Calculated properties

elementary step CH₂N* + * → HCN* + H* on Mo(111) by RPBE//rev-vdW-DF2 (remark: not checked against measurements) -> energy of reaction with all species adsorbed separately -0.31 eV
reaction Ru(Me-amd)2(CO)2* → Ru(CH3NC(CH3)NCH2)(Me-amd)(CO)2* + H* on Ru(10-11), Me-amd: N,N'-dimethylacetamidinate by RPBE//rev-vdW-DF2 (remark: this method puts whole depositions too far uphill) -> energy of reaction with all species adsorbed separately -0.25 eV